{"formula": "SrZr(AsO4)2", "sg": "C2/m", "case": "electrons", "xc": "HSE06 + SOC", "S (600 K, doping 1e+18 cm⁻³) [μV K⁻¹]": -626, "S (600 K, doping 1e+19 cm⁻³) [μV K⁻¹]": -428, "S (600 K, doping 1e+20 cm⁻³) [μV K⁻¹]": -232, "S (600 K, doping 1e+21 cm⁻³) [μV K⁻¹]": -60}
{"formula": "Bi2Sn4Se7", "sg": "C2/m, monoclinic", "case": "free holes", "xc": "HSE06 + SOC", "S (600 K, doping 1e+18 cm⁻³) [μV K⁻¹]": -50, "S (600 K, doping 1e+19 cm⁻³) [μV K⁻¹]": -46, "S (600 K, doping 1e+20 cm⁻³) [μV K⁻¹]": 1, "S (600 K, doping 1e+21 cm⁻³) [μV K⁻¹]": 48}